First-principles data

Al₄NSb₃ (space group I4̄2m) by DFT-r2SCAN => ρ_calc 4.416 g/cm^3, average nearest-neighbor distance 2.224 Å, cell parameter a 5.744 Å, c 11.10 Å, ⟨d_NN⟩ (N site, 4-fold coordination) 1.955 Å
Nb₂Ta (space group C2/m) by MACE-MPA-0 (machine-learned potential) => heat of formation 0.00 eV/atom